Calculated properties

Calculations on a (100) film of CaZn2GaAl (about 10 Å thick ({100} on the underlying tetragonal axes), with In for the outermost Al) with HSEsol (remark: doubtful) yield an electronic DOS in a window of about ±0.2 eV centered on the Fermi energy of 0.318 states/eV per atom.
Calculations on a (001)-oriented film of Mo2Ta5 (roughly 14 Å in thickness, a {310} face of the cubic parent, outermost tantalum substituted with hafnium) with DFT (r2SCAN) yield an electronic DOS in a window of about ±0.2 eV centered on the Fermi energy of 0.986 states/eV per atom.